- O6 Sn1 Sr2 Zr1 (#123): HSE06 hybrid DFT heat of formation -2.86 eV/atom
- RbErS2 (P63/mmc): GGA-PBEsol density 5.036 g cm⁻³, average nearest-neighbor distance 2.860 Å, lattice constant a 4.015 Å, lattice parameter c 14.97 Å, mean distance d_avg of the 6 nearest atoms from the Rb site 3.278 Å
- antiperovskite Ba₃SnO (#221), uniaxial [001] strain of +3%: GGA-PBEsol strain-induced change in total energy 5.213 meV per atom, applied uniaxial stress (σ > 0 for tension) 1.824 GPa
- Br1 H3 Li1 N1 (#4): GGA-PBEsol heat of formation -0.87 eV/atom
- Al4 As1 Ga2 P5 (#8), +2% equibiaxial strain in (001): GGA-PBEsol calculated E_g 1.20 eV
- Ti7CoCu8 (Pmm2), -1.5% uniaxial strain along [001]: MACE-MPA-0 (machine-learned potential) volume per atom 14.0 Å³ per atom
- Ge2 In2 O5 (#164): rev-vdW-DF2 harmonic average of the effective mass of holes over crystal directions 1.194 m_0, median of the energy distribution of optical transitions 4.018 eV
- Ca4 Ni1 S6 (#167): GGA-PBEsol volume per atom 20.2 Å³ per atom
- CoMn (P3m1), -1.2% biaxial strain in the (10-10) plane: PBEsol+DMFT maximum PM-phase persistent d-shell moment 0.565 μ_B, max. instantaneous d moment 2.098 μ_B, quasiparticle mass enhancement 1.656
- Al3 Co4 Cu1 (#166): BLYP density of states N(E) averaged over approximately E_F ± 0.2 eV 0.667 states/eV per atom
- F1 Li1 O2 (#138): r2SCAN+D3(BJ) volume per atom 12.7 Å³ per atom
- NaCl-type SnSe, +2.25% equibiaxial strain in (111): rMS-RPBEl strain-induced change in total energy 6.401 meV per atom, ⟨σ_∥⟩ (tension positive) 1.669 GPa